* Zn substituting for one Ni atom 1.7 Å beneath the (100) surface of ferromagnetic Ni: rev-vdW-DF2 Zn height above the topmost atoms of the clean surface -1.69 Å, off-centre displacement of the zinc atom 0.00 Å, distance from the zinc atom to its nearest nickel neighbor 2.48 Å, net charge on zinc (Bader partitioning) 0.29 e, change in slab magnetic moment Δμ -1.7 μ_B, maximum relaxation distance of any host atom 0.05 Å
* Zn in place of one Mo atom 2.3 Å below the Mo/Si-terminated tetragonal MoSi2(110) surface: rev-vdW-DF2 Zn height above the topmost atoms of the clean surface -1.95 Å, off-centre displacement of the zinc atom 0.35 Å, distance from the zinc atom to its nearest silicon neighbor 2.67 Å, distance from the zinc atom to its nearest molybdenum neighbor 2.89 Å, net charge on zinc (Bader partitioning) 0.25 e, maximum relaxation distance of any host atom 0.39 Å